Simulation summary

Crystal  Space group  Case  Functional  Remark  Result
rhombohedral BiC3Ti4  R-3m, #166  (11-20) surface, 4.7 Å film  mBEEF  -  DOS near EF (about ±0.2 eV) 0.532 states/eV per atom
tetragonal AsCu2GaSe4  I-42m, #121  (100) surface, 11.4 Å film  HSE  doubtful: it includes the strain energy of another functional's geometry  specific surface energy 0.55 J m-2